Relaxed structures from a DFT study of the reaction O-H* + B(NMe2)3 → O-B(NMe2)2* + HNMe2 (first ligand exchange) on α-cristobalite SiO2(101) with 4.9 single silanols per nm²

They can include metastable forms, forms that only their symmetry keeps from distorting, and reference structures, such as a clean host or a free molecule. Many lattices were held, and may come from another functional. Learned potentials proposed many of the starting structures, and made any amorphous part.

A slab (1 B, 4 C, 27 H, 2 N, 64 O and 32 Si atoms), relaxed in r2SCAN+rVV10 with the first 40 atoms held:
130
Lattice="12.8567 0 0 -2.0524 12.6918 0 0 0 25" pbc="T T F"
H 7.08 2.814 6
H 3.353 5.987 6
H -0.375 9.16 6
H 8.755 12.333 6
H 1.73 0.184 6.474
H 10.859 3.357 6.474
H 7.132 6.53 6.474
H 3.405 9.703 6.474
O 5.86 1.102 7.332
O 2.133 4.275 7.332
O 11.262 7.448 7.332
O 7.535 10.621 7.332
Si 6.589 2.542 7.355
Si 2.862 5.715 7.355
Si -0.866 8.888 7.355
Si 8.264 12.061 7.355
Si 2.254 0.295 7.843
O 9.267 0.518 7.774
Si 11.383 3.467 7.843
O 5.539 3.691 7.774
Si 7.656 6.64 7.843
O 1.812 6.864 7.774
Si 3.929 9.813 7.843
O 10.941 10.037 7.774
O 0 2.816 7.898
O 9.129 5.989 7.898
O 5.402 9.162 7.898
O 1.675 12.335 7.898
Si 5.232 0.017 8.345
O 2.383 1.84 8.29
Si 1.505 3.19 8.345
O 11.512 5.013 8.29
Si 10.634 6.363 8.345
O 7.785 8.186 8.29
Si 6.907 9.536 8.345
O 4.058 11.358 8.29
O 7.806 2.577 8.414
O 4.078 5.75 8.414
O 0.351 8.923 8.414
O 9.481 12.096 8.414
Si 9.108 1.722 8.849
O 10.409 2.678 8.865
Si 5.377 4.89 8.854
O 6.68 5.847 8.867
Si 1.65 8.067 8.857
O 2.956 9.017 8.866
Si 10.779 11.238 8.852
O -0.774 12.192 8.867
O 5.278 0.653 9.822
O 1.534 3.825 9.828
O 10.678 7.005 9.82
O 6.894 10.161 9.839
O 5.177 4.304 10.348
O 10.554 10.671 10.349
O 8.928 1.156 10.35
O 1.447 7.519 10.366
Si 4.585 0.381 11.248
O 0.071 2.151 11.23
O 9.162 5.353 11.193
Si 9.976 6.755 11.242
O 1.754 11.653 11.193
Si 0.864 3.566 11.268
O 5.457 8.515 11.3
Si 6.247 9.931 11.3
O 3.55 1.588 11.547
O -0.152 4.776 11.603
O 8.967 7.973 11.554
O 5.25 11.146 11.676
Si 9.393 1.394 11.882
Si 5.636 4.501 11.889
Si 1.901 7.719 11.91
Si 11.052 10.861 11.879
O 7.121 3.916 12.138
O -0.33 10.249 12.068
O 10.854 0.769 12.161
O 3.365 7.085 12.153
O 9.522 2.963 12.25
Si 8.662 4.325 12.349
O 5.733 6.067 12.269
O 2.024 9.272 12.337
O -1.692 12.424 12.281
O 5.727 0.423 12.392
Si 12.408 1.124 12.38
O 2.016 3.56 12.406
O 11.114 6.743 12.391
Si 4.913 7.452 12.404
O 7.428 9.934 12.411
Si 1.203 10.671 12.374
Si 3.336 2.674 12.73
Si -0.408 5.897 12.745
Si 8.75 9.061 12.735
O 8.323 0.644 12.825
O 4.6 3.685 12.83
O 0.842 6.918 12.843
O 10.015 10.066 12.84
Si 5.021 12.309 12.785
O -0.201 1.822 13.838
O 8.892 5.049 13.799
O 1.388 11.444 13.778
O 5.094 8.075 13.896
H 3.249 0.932 14.118
O 3.026 1.879 14.12
H 9.8 5.005 14.134
O 8.45 8.275 14.132
H 0.714 1.78 14.155
O -0.749 5.163 14.162
H 8.676 7.335 14.157
H 5.999 8.243 14.191
O 4.857 11.697 14.247
H -0.421 4.262 14.275
H 2.154 11.139 14.414
H 7.088 11.287 14.924
H 3.167 8.626 15.257
B 4.545 10.919 15.33
H 1.542 9.283 15.543
N 3.093 10.697 15.611
C 2.593 9.338 15.85
H 7.575 9.844 15.837
C 6.989 10.768 15.876
N 5.589 10.479 16.155
H 2.894 12.668 16.332
H 1.463 11.646 16.548
C 2.557 11.658 16.584
H 7.409 11.405 16.666
H 2.643 9.042 16.905
H 5.806 8.704 17.277
C 5.419 9.726 17.38
H 2.871 11.431 17.613
H 4.372 9.669 17.663
H 5.967 10.208 18.198

A slab (1 B, 4 C, 27 H, 2 N, 64 O and 32 Si atoms), relaxed in r2SCAN+rVV10 with the first 40 atoms held:
130
Lattice="12.8567 0 0 -2.0524 12.6918 0 0 0 25" pbc="T T F"
H 7.08 2.814 6
H 3.353 5.987 6
H -0.375 9.16 6
H 8.755 12.333 6
H 1.73 0.184 6.474
H 10.859 3.357 6.474
H 7.132 6.53 6.474
H 3.405 9.703 6.474
O 5.86 1.102 7.332
O 2.133 4.275 7.332
O 11.262 7.448 7.332
O 7.535 10.621 7.332
Si 6.589 2.542 7.355
Si 2.862 5.715 7.355
Si -0.866 8.888 7.355
Si 8.264 12.061 7.355
Si 2.254 0.295 7.843
O 9.267 0.518 7.774
Si 11.383 3.467 7.843
O 5.539 3.691 7.774
Si 7.656 6.64 7.843
O 1.812 6.864 7.774
Si 3.929 9.813 7.843
O 10.941 10.037 7.774
O 0 2.816 7.898
O 9.129 5.989 7.898
O 5.402 9.162 7.898
O 1.675 12.335 7.898
Si 5.232 0.017 8.345
O 2.383 1.84 8.29
Si 1.505 3.19 8.345
O 11.512 5.013 8.29
Si 10.634 6.363 8.345
O 7.785 8.186 8.29
Si 6.907 9.536 8.345
O 4.058 11.358 8.29
O 7.806 2.577 8.414
O 4.078 5.75 8.414
O 0.351 8.923 8.414
O 9.481 12.096 8.414
Si 10.779 11.24 8.85
Si 9.111 1.722 8.852
O 10.41 2.68 8.865
Si 5.377 4.891 8.861
O 6.681 5.845 8.866
Si 1.649 8.063 8.851
O 2.952 9.02 8.868
O -0.771 12.191 8.867
O 1.515 3.881 9.792
O 10.673 7.012 9.819
O 6.942 10.163 9.829
O 5.211 0.623 9.851
O 1.44 7.471 10.34
O 10.558 10.677 10.347
O 8.956 1.156 10.357
O 5.187 4.327 10.368
O 0.188 2.14 11.228
Si 0.886 3.603 11.24
O 9.204 5.341 11.207
O 5.468 8.5 11.235
Si 4.62 0.394 11.341
Si 9.991 6.755 11.251
Si 6.265 9.913 11.267
O 1.778 11.67 11.376
O -0.199 4.748 11.598
O 8.971 7.959 11.583
O 5.264 11.136 11.589
O 3.604 1.59 11.738
Si 9.451 1.38 11.886
Si 5.669 4.526 11.907
Si 1.927 7.649 11.873
Si 11.067 10.858 11.872
O -0.33 10.194 12.041
O 10.935 0.795 12.138
O 7.149 3.922 12.13
O 3.403 7.037 12.087
O 9.542 2.947 12.269
O 2.092 3.714 12.297
O 5.792 6.094 12.291
O 2.047 9.205 12.28
O -1.631 12.413 12.285
O 5.827 0.408 12.42
Si 12.491 1.132 12.38
Si 8.692 4.314 12.361
O 11.144 6.768 12.388
Si 4.932 7.459 12.364
O 7.416 9.913 12.404
Si 1.199 10.569 12.412
Si -0.405 5.88 12.739
Si 8.75 9.068 12.744
O 8.415 0.583 12.828
Si 3.327 2.789 12.802
O 0.883 6.855 12.825
O 10.004 10.089 12.824
Si 5.115 12.25 12.762
O 4.643 3.736 12.88
O -0.109 1.834 13.831
O 8.916 5.037 13.811
O 5.07 8.168 13.827
O 1.394 11.12 13.918
H 0.833 1.975 14.056
O 2.78 2.247 14.218
H 9.823 4.991 14.151
O -0.765 5.169 14.162
H 8.705 7.39 14.222
H 5.964 8.219 14.192
O 8.484 8.329 14.17
H 4.705 10.619 14.226
O 5.019 11.531 14.209
H -0.412 4.283 14.311
H -1.346 8.958 14.397
H 2.928 1.346 14.656
H 0.406 8.974 14.685
H 2.941 12.647 14.801
B 0.561 11.525 14.951
C -0.558 9.301 15.075
N -0.588 10.749 15.252
H 10.21 10.622 15.502
N 3.057 0.043 15.648
C 4.519 0.215 15.741
H 10.846 12.247 15.67
C -1.808 11.201 15.9
H 4.747 1.258 15.978
H -0.707 8.808 16.045
H 2.892 12.273 16.53
H 1.36 0.577 16.8
C 2.434 0.458 16.907
H 11.063 11.064 16.99
H 2.849 1.426 17.201
H 0.58 12.433 17.715

A slab (1 B, 4 C, 27 H, 2 N, 64 O and 32 Si atoms), relaxed in r2SCAN+rVV10 with the first 40 atoms held:
130
Lattice="12.8567 0 0 -2.0524 12.6918 0 0 0 25" pbc="T T F"
H 7.08 2.814 6
H 3.353 5.987 6
H -0.375 9.16 6
H 8.755 12.333 6
H 1.73 0.184 6.474
H 10.859 3.357 6.474
H 7.132 6.53 6.474
H 3.405 9.703 6.474
O 5.86 1.102 7.332
O 2.133 4.275 7.332
O 11.262 7.448 7.332
O 7.535 10.621 7.332
Si 6.589 2.542 7.355
Si 2.862 5.715 7.355
Si -0.866 8.888 7.355
Si 8.264 12.061 7.355
Si 2.254 0.295 7.843
O 9.267 0.518 7.774
Si 11.383 3.467 7.843
O 5.539 3.691 7.774
Si 7.656 6.64 7.843
O 1.812 6.864 7.774
Si 3.929 9.813 7.843
O 10.941 10.037 7.774
O 0 2.816 7.898
O 9.129 5.989 7.898
O 5.402 9.162 7.898
O 1.675 12.335 7.898
Si 5.232 0.017 8.345
O 2.383 1.84 8.29
Si 1.505 3.19 8.345
O 11.512 5.013 8.29
Si 10.634 6.363 8.345
O 7.785 8.186 8.29
Si 6.907 9.536 8.345
O 4.058 11.358 8.29
O 7.806 2.577 8.414
O 4.078 5.75 8.414
O 0.351 8.923 8.414
O 9.481 12.096 8.414
Si 9.109 1.723 8.843
Si 5.379 4.891 8.849
Si 10.773 11.238 8.849
O 10.41 2.678 8.864
O 6.68 5.849 8.866
Si 1.648 8.065 8.86
O 2.955 9.017 8.866
O -0.773 12.186 8.868
O 1.543 3.806 9.836
O 10.677 7.022 9.814
O 6.913 10.158 9.836
O 5.282 0.609 9.852
O 8.926 1.152 10.336
O 5.199 4.285 10.337
O 10.495 10.68 10.338
O 1.441 7.512 10.365
O 0.112 2.086 11.225
O 9.208 5.339 11.175
Si 10.004 6.747 11.247
Si 4.637 0.342 11.306
Si 0.884 3.511 11.274
O 5.457 8.544 11.316
Si 6.274 9.942 11.301
O 1.769 11.634 11.272
O 3.615 1.561 11.626
O -0.146 4.701 11.629
O 8.98 7.937 11.604
O 5.318 11.188 11.659
Si 9.419 1.394 11.855
Si 5.699 4.52 11.859
Si 1.919 7.673 11.909
O -0.344 10.159 11.914
Si 11.046 10.815 11.851
O 10.867 0.718 12.096
O 7.172 3.909 12.113
O 3.395 7.052 12.095
O 9.595 2.96 12.214
O 5.795 6.088 12.202
Si 8.717 4.31 12.332
O -1.662 12.368 12.302
Si 12.416 1.062 12.361
O 2.038 3.493 12.413
O 11.163 6.724 12.373
Si 4.931 7.445 12.391
O 1.999 9.22 12.373
O 7.457 9.925 12.406
Si 1.15 10.592 12.357
O 5.748 0.338 12.483
Si 3.412 2.708 12.747
Si -0.387 5.849 12.749
O 8.325 0.714 12.811
O 4.659 3.73 12.825
O 0.89 6.833 12.839
Si 8.761 9.043 12.769
O 10.041 10.032 12.846
Si 5.101 12.288 12.837
O -0.257 1.773 13.823
O 8.938 5.016 13.788
O 1.175 11.253 13.837
O 5.057 7.989 13.906
H 1.034 12.202 13.923
H 7.731 11.806 14.016
H 9.848 4.991 14.123
H 0.6 1.656 14.25
O 3.173 1.978 14.195
O -0.764 5.135 14.167
H 5.913 8.288 14.235
O 8.448 8.317 14.188
H -0.443 4.233 14.294
H 8.675 7.381 14.263
O 5.045 11.611 14.271
H 3.881 2.04 14.841
C 7.956 11.97 15.066
H 10.205 0.351 15.213
H 3.012 10.759 15.285
H 8.887 11.429 15.294
B 5.6 11.079 15.442
H 3.178 9.007 15.45
C 3.394 9.971 15.929
N 6.883 11.491 15.909
N 4.815 10.134 16.151
H 5.005 8.133 16.712
H 2.849 10.005 16.883
C 5.366 9.122 17.025
H 6.455 9.117 16.974
C 7.229 11.544 17.314
H 8.029 10.835 17.574
H 7.59 12.55 17.572
H 6.36 11.331 17.934
H 5.065 9.263 18.074

A slab (1 B, 4 C, 27 H, 2 N, 64 O and 32 Si atoms), relaxed in r2SCAN+rVV10 with the first 40 atoms held:
130
Lattice="12.8567 0 0 -2.0524 12.6918 0 0 0 25" pbc="T T F"
H 7.08 2.814 6
H 3.353 5.987 6
H -0.375 9.16 6
H 8.755 12.333 6
H 1.73 0.184 6.474
H 10.859 3.357 6.474
H 7.132 6.53 6.474
H 3.405 9.703 6.474
O 5.86 1.102 7.332
O 2.133 4.275 7.332
O 11.262 7.448 7.332
O 7.535 10.621 7.332
Si 6.589 2.542 7.355
Si 2.862 5.715 7.355
Si -0.866 8.888 7.355
Si 8.264 12.061 7.355
Si 2.254 0.294 7.843
O 9.266 0.518 7.774
Si 11.383 3.467 7.843
O 5.539 3.691 7.774
Si 7.656 6.64 7.843
O 1.812 6.864 7.774
Si 3.929 9.813 7.843
O 10.942 10.037 7.774
O 0 2.816 7.898
O 9.129 5.989 7.898
O 5.402 9.162 7.898
O 1.675 12.335 7.898
Si 5.232 0.017 8.345
O 2.383 1.84 8.29
Si 1.505 3.19 8.345
O 11.512 5.013 8.29
Si 10.634 6.363 8.345
O 7.785 8.186 8.29
Si 6.907 9.536 8.345
O 4.058 11.358 8.29
O 7.806 2.577 8.414
O 4.078 5.75 8.414
O 0.351 8.923 8.414
O 9.48 12.096 8.414
Si 9.108 1.721 8.847
Si 5.38 4.892 8.845
Si 10.774 11.237 8.848
O 10.41 2.677 8.866
O 6.68 5.851 8.866
Si 1.652 8.064 8.857
O 2.954 9.022 8.866
O -0.773 12.186 8.87
O 5.238 0.665 9.818
O 1.565 3.808 9.838
O 10.688 7.007 9.82
O 6.866 10.189 9.834
O 8.932 1.139 10.344
O 5.213 4.278 10.328
O 10.507 10.653 10.329
O 1.483 7.481 10.357
O 0.18 2.084 11.24
O 9.271 5.288 11.199
Si 4.623 0.387 11.279
Si 0.932 3.517 11.291
Si 10.039 6.713 11.26
O 5.527 8.502 11.305
Si 6.298 9.925 11.326
O 1.85 11.632 11.276
O -0.109 4.703 11.639
O 9 7.89 11.62
O 3.591 1.567 11.669
Si 5.734 4.491 11.843
Si 11.102 10.786 11.827
O 5.284 11.079 11.835
Si 9.481 1.333 11.854
Si 1.983 7.659 11.891
O -0.28 10.142 11.854
O 10.945 0.694 12.051
O 7.206 3.864 12.081
O 3.457 7.039 12.114
O 5.862 6.055 12.198
O 5.838 0.47 12.34
O 9.611 2.895 12.251
Si 8.749 4.256 12.338
O 2.088 9.215 12.307
Si 1.203 10.572 12.33
O -1.604 12.336 12.263
Si 12.49 1.032 12.352
O 2.072 3.532 12.444
O 11.204 6.718 12.383
Si 5.003 7.411 12.388
O 7.532 9.939 12.37
O 8.453 0.572 12.833
Si 3.427 2.718 12.803
O 4.698 3.721 12.811
Si -0.334 5.857 12.754
O 0.942 6.846 12.834
Si 8.81 9.033 12.752
O 10.119 9.98 12.833
Si 5.083 12.332 12.84
O -0.183 1.699 13.831
O 8.944 4.949 13.806
O 1.107 11.225 13.796
O 5.2 7.975 13.897
H 6.549 1.965 13.983
H 9.851 4.923 14.146
H 0.677 1.553 14.245
O -0.694 5.164 14.187
H 6.113 8.11 14.187
O 8.443 8.326 14.175
O 3.212 2.092 14.285
H 8.752 7.42 14.296
H -0.301 4.3 14.358
H 1.886 11.282 14.398
O 4.756 11.919 14.364
H 3.97 1.649 14.708
C 6.588 2.061 15.064
H 4.154 9.748 15.125
H 6.167 3.041 15.311
B 3.843 12.334 15.327
H 7.639 2.05 15.384
H 2.485 9.299 15.497
N 5.804 1.02 15.731
C 3.334 9.913 15.819
N 2.957 11.325 15.843
H 1.011 10.875 16.453
H 1.435 12.584 16.575
C 1.815 11.572 16.713
H 3.636 9.573 16.818
C 5.579 1.395 17.127
H 4.816 2.178 17.212
H 6.508 1.79 17.556
H 5.276 0.544 17.73
H 2.058 11.419 17.773

A slab (1 B, 4 C, 27 H, 2 N, 64 O and 32 Si atoms), relaxed in r2SCAN+rVV10 with the first 40 atoms held:
130
Lattice="12.8567 0 0 -2.0524 12.6918 0 0 0 25" pbc="T T F"
H 7.08 2.814 6
H 3.353 5.987 6
H -0.375 9.16 6
H 8.755 12.333 6
H 1.73 0.184 6.474
H 10.859 3.357 6.474
H 7.132 6.53 6.474
H 3.405 9.703 6.474
O 5.86 1.102 7.332
O 2.133 4.275 7.332
O 11.262 7.448 7.332
O 7.535 10.621 7.332
Si 6.589 2.542 7.355
Si 2.862 5.715 7.355
Si -0.866 8.888 7.355
Si 8.264 12.061 7.355
Si 2.254 0.294 7.843
O 9.266 0.518 7.774
Si 11.383 3.467 7.843
O 5.539 3.691 7.774
Si 7.656 6.64 7.843
O 1.812 6.864 7.774
Si 3.929 9.813 7.843
O 10.942 10.037 7.774
O 0 2.816 7.898
O 9.129 5.989 7.898
O 5.402 9.162 7.898
O 1.675 12.335 7.898
Si 5.232 0.017 8.345
O 2.383 1.84 8.29
Si 1.505 3.19 8.345
O 11.512 5.013 8.29
Si 10.634 6.363 8.345
O 7.785 8.186 8.29
Si 6.907 9.536 8.345
O 4.058 11.358 8.29
O 7.806 2.577 8.414
O 4.078 5.75 8.414
O 0.351 8.923 8.414
O 9.48 12.096 8.414
Si 9.111 1.722 8.845
Si 10.777 11.239 8.846
O 10.41 2.68 8.865
Si 5.376 4.892 8.857
O 6.68 5.847 8.867
Si 1.648 8.065 8.854
O 2.953 9.019 8.868
O -0.771 12.188 8.868
O 1.541 3.852 9.81
O 10.673 7.002 9.823
O 6.904 10.16 9.839
O 5.277 0.608 9.851
O 8.953 1.135 10.337
O 10.534 10.669 10.335
O 5.177 4.319 10.357
O 1.427 7.502 10.353
O 0.163 2.113 11.203
Si 0.889 3.561 11.249
O 9.198 5.354 11.236
Si 4.657 0.358 11.319
Si 10.01 6.753 11.268
O 5.468 8.507 11.297
Si 6.291 9.904 11.31
O 1.814 11.634 11.32
O 3.626 1.561 11.642
O -0.168 4.723 11.607
O 9.008 7.969 11.6
O 5.301 11.114 11.724
Si 11.079 10.842 11.846
Si 9.467 1.389 11.851
Si 5.678 4.498 11.891
Si 1.93 7.64 11.886
O 3.407 7.019 12.044
O -0.318 10.162 11.962
O 10.928 0.751 12.107
O 7.155 3.875 12.081
O 9.59 2.957 12.199
O 5.78 6.056 12.305
O -1.607 12.397 12.256
Si 12.482 1.095 12.352
O 2.069 3.603 12.352
Si 8.69 4.291 12.354
O 11.177 6.74 12.387
Si 4.933 7.428 12.389
O 2.038 9.191 12.352
O 7.47 9.88 12.411
Si 1.192 10.567 12.359
O 5.805 0.366 12.46
Si 3.362 2.718 12.744
O 8.407 0.657 12.812
Si -0.384 5.85 12.754
O 0.903 6.829 12.838
Si 8.817 9.061 12.783
O 10.061 10.092 12.847
Si 5.136 12.287 12.834
O 4.651 3.688 12.852
O -0.146 1.797 13.808
O 8.824 4.923 13.843
O 1.27 11.294 13.822
O 5.149 8.003 13.892
H 0.775 1.803 14.118
H 5.014 8.939 14.072
O 2.922 2.026 14.157
O -0.725 5.129 14.172
H 9.718 5.078 14.176
O 8.727 8.365 14.239
H 7.683 11.477 14.219
H -0.459 4.206 14.27
O 5.122 11.648 14.313
H 3.354 1.193 14.378
H 8.067 7.676 14.364
H 0.983 10.779 14.58
H 2.985 12.537 15.124
C 7.946 11.501 15.273
H 5.102 1.6 15.448
H 8.764 12.227 15.399
B 5.548 12.249 15.525
H 8.327 10.513 15.559
C 5.329 0.603 15.851
N 6.801 11.879 16.076
N 6.737 0.496 16.151
H 6.844 2.513 16.69
H 4.718 0.473 16.757
C 7.192 1.536 17.05
H 8.279 1.564 17.085
C 7.106 11.913 17.49
H 9.883 0.01 17.747
H 7.549 10.956 17.795
H 6.808 1.405 18.072
H 6.201 12.068 18.077
